DFT results

We ran r2SCAN meta-GGA on MgTaN2 (Pmma, orthorhombic) (treated as non-magnetic) and found that its calculated VBM–CBM gap is 0.00 eV.
We ran r2SCAN meta-GGA on ZrTi2Co (P4/mmm, tetragonal) and found that its mean atomic volume is 16.6 A^3/atom.
We ran r2SCAN meta-GGA on Li5BO4 (Pbca, orthorhombic) and found that its K_0 is 91 GPa.
When K3BiTe3(111) (P213, cubic) is calculated with r2SCAN+rVV10, the specific surface energy is 0.34 J/m².
We ran r2SCAN meta-GGA on Y2WN4 (Fd-3m, cubic) and found that its density ρ is 6.99 g/cm3 and its cohesive energy is 6.34 eV per atom.
When ZrO2 (P3) is calculated with r2SCAN meta-GGA, the density ρ is 6.47 g/cm3, the formation energy with respect to competing phases is 175 meV atom⁻¹ and the cohesive energy is 7.36 eV per atom. Measurements on ZrO2 (phase not stated) find a density of 6.1 g/cm³ (ceramic, hot isostatically pressed) and a cohesive energy of 7.6 eV per atom.
When NaTaNb2N4 (Pmma, orthorhombic) is calculated with r2SCAN meta-GGA, the net magnetization is 0.00 μ_B/atom.
We ran r2SCAN+U on AgCo2O4 (Pbcm) and found that its maximum local moment m_max is 1.07 μB, its μ_0M_s is 0.00 T and its energy by which FM order is favored over the best competing order is -11 meV per magnetic atom.
We ran a test of r2SCAN+U's magnetic order (no splitting calculated) on Ni2PtO4 (P4122, tetragonal) (remark: not an altermagnet) and found that its HSE06 mean altermagnetic band splitting is 0.000 eV.
We ran r2SCAN+U on Zn2WO4 (P4122, tetragonal) and found that its density ρ is 7.92 g/cm3 and its formation energy with respect to competing phases is 77 meV atom⁻¹.
When InGa2Ge3 (P6/mmm, hexagonal) is calculated with r2SCAN meta-GGA, the density ρ is 6.57 g/cm3, the formation energy with respect to competing phases is 245 meV atom⁻¹, the cohesive energy is 3.04 eV per atom and the total DOS at the Fermi energy is 0.41 per eV per atom.
When B20 PtGa(210) is calculated with r2SCAN meta-GGA, the work function Φ is 4.85 eV.
When YInHfTe5 (Pnma, orthorhombic) is calculated with r2SCAN+rVV10, the density ρ is 6.34 g/cm3, the formation energy with respect to competing phases is 56 meV atom⁻¹ and the cohesive energy is 4.24 eV per atom.
We ran r2SCAN meta-GGA on CoGaAl (R3m, rhombohedral) and found that its net magnetization is 0.18 μ_B/atom.
When Co3Zn3C (Fd-3m) is calculated with GGA-PBEsol, the mean atomic volume is 10.4 A^3/atom.
When YRhGaSb3 (P4/nmm, tetragonal) is calculated with r2SCAN+rVV10 (remark: the magnetic order is undecided), the maximum local moment m_max is 0.48 μB, the μ_0M_s is 0.00 T, the absolute DOS spin polarization at E_F is 0.00 % and the energy by which FM order is favored over the best competing order is 0.0 meV per magnetic atom.